Calculated properties

A surface Co atom (bonded to 7 Si, and to Ni of the adsorbate; 0.5 Å below the adsorbate-free surface's top heavy atom) beside intact adsorbed NiCp2 on clean CoSi2(111) surface with Si–Co–Si trilayer termination (surface coverage 0.91 nm⁻²) was studied in r2SCAN+rVV10 (remark: partly dissociated, with a bond stretched by over 18%), where its length of the shortest cobalt–silicon bond equals 2.26 angstrom, its longest Co-Si bond distance equals 2.36 angstrom and its Co–Ni(ads) bond length equals 2.77 angstrom.